Calculated properties

Formula & Space group & Functional & Result \\
\hline
ZnSiN$_2$ & No. 122 & a learned potential, Reuss's bound at 300 K, on a structure that the potential relaxed and DFT didn't & Reuss bulk modulus at 300 K by a learned potential 211.9 GPa \\
AlTaWO$_7$ & No. 9 & r2SCAN+rVV10 & formation energy -2.84 eV/atom \\
FeHf2ZrN5 & Cm & r2SCAN & formation energy -1.45 eV/atom \\
Li$_6$MgSe$_4$ & No. 111 & r2SCAN & formation energy -1.40 eV/atom \\